Simulation summary

Compound	Case	Theory	Remark	Result
the gas-phase dissociative ionization e⁻ + BHMe2 → BMe2⁺ + H + 2 e⁻	-	ωB97M-V//ωB97X-D3(BJ)	not checked against measurements	thermochemical threshold energy at 0 K 10.32 eV
bare Mo(110) surface	reaction MoO2Cl2 → MoO2Cl* + Cl* at a full inhibitor layer of methanethiol (bound by MeSH → CH3S* + ½ H2; 7.8 per nm²), less one molecule per cell,, supercell area of 1.54 nm²	rev-vdW-DF2//r2SCAN+rVV10	not checked against measurements	transition-state energy (relative to the separated reactants) -0.29 eV; activation barrier (from the adsorbed state) 1.84 eV